According to HISS, the S_O defect near the amorphous HfO2/1L MoS2 interface (d = 1.2 Å from interface 1 into a-HfO2, local coordination 3 × Hf) (remark: one site in one model; a metastable level in HSE06; includes a wider rearrangement of the stack; not converged with the cell's size; the same calculation in HSE06 missed its lab check) has a transition level above valence band of monolayer MoS2 (+3/+2) of 0.55 eV.
At the HISS level, an O vacancy near the interface of amorphous SiO2 on one-layer MoS2 (d = 3.2 Å from interface 2 into a-SiO2, local coordination 2 × Si) (remark: one site in one model; one charge is only metastable; the same calculation in HSE06 missed its lab check) shows a transition level above valence band of monolayer MoS2 (+1/0) of -0.96 eV.